When the (001) surface of LiF (Fm-3m) (16.0 Å film) is calculated with PBEsol, the γ_surf is 0.35 J/m^2. When LiF (Fm-3m) is measured, the surface energy is 0.34 J/m² (single crystal).

When neutral Va(O) (next to 1 Si) in ordered Zn₂Sn₀.₅Si₀.₅O₄ (I4̄) (28-atom cell) is calculated with PBEsol, the maximum atomic displacement in the host lattice is 0.804 Å.

When MoRu (P6̄m2) is calculated with PBE, the DOS within ~0.4 eV of EF is 0.936 states/eV per atom.

We ran PBE0@PBE on a (110)-oriented film of aluminium arsenide (about 10 Å thick, with Sb for the outermost As) and found that its E_vac − E_CBM is 3.99 eV.

We ran PBE+D3(BJ) on neutral Va(Au) (site 2 of 2) in LiAgAu₂I₈ (P1̄) (24-atom cell) and found that its average outward relaxation of the first-neighbor shell around the defect is -0.111 Å and its maximum atomic displacement in the host lattice is 0.903 Å.

When GeSiN2O (P21) is calculated with HSE03, the calculated bandgap energy is 5.02 eV.

We ran PET-MAD-S 1.6 (machine-learned potential) on Si₂CGe (P4̄m2) and found that its formation energy is 0.22 eV/atom.

When Ag(Pt) in PtPd₂NiSi₂ (P4̄m2) (1 in 4) is calculated with PBEsol, the DOS within ~0.4 eV of EF is 0.459 states/eV per atom.

When neutral Va(Br) in strontium hydride bromide (P4/nmm) (24-atom cell) is calculated with HSE06@PBE, the calculated widest gap in the density of states around EF is 3.133 eV, the calculated energy gap between occupied and unoccupied states is 0.744 eV, the net μ_spin per cell is 1 Bohr magnetons and the maximum local spin moment is 0.021 Bohr magnetons.

We ran SevenNet-0 (machine-learned potential) on the (110) surface of fluorite-type CoSi2 (Fm-3m) (7.5 Å film) and found that its γ_surf is 1.01 J/m^2.

We ran PBEsol on a neutral Ge vacancy (site 3 of 7) in SiGe7 (P3m1) (72-atom cell) (remark: doubtful) and found that its net μ_spin per cell is 0.250 Bohr magnetons and its maximum local spin moment is 0.039 Bohr magnetons.

We ran PBEsol on HfZr₂N₃(101̄0) surface (P3̄m1) (8.3 Å film) and found that its work function Φ is 3.79 eV.

We ran r2SCAN on ordered In₀.₅Ga₀.₅P₀.₅Sb₀.₅(112̄0) surface (P3m1) (8.4 Å film) and found that its ionization energy is 5.02 eV.

When Hf2SnS6 (C2/m) is calculated with rev-vdW-DF2, the me* is 0.59 m₀.

We ran WC on the (110) facet of stishovite (silicon(IV) oxide) (P4₂/mnm) (5.9 Å film) and found that its E_vac − E_CBM is 4.01 eV. As measured, SiO2 (phase not stated) has an electron affinity of 0.9 eV.

We ran LDA on a (110) film of MgO (about 7 Å thick, with Ni for the outermost Mg) and found that its DOS within ~0.2 eV of EF is 0.676 states/eV per atom, its spin polarization P close to the Fermi level is -76.66 % and its maximum local spin moment is 1.424 Bohr magnetons.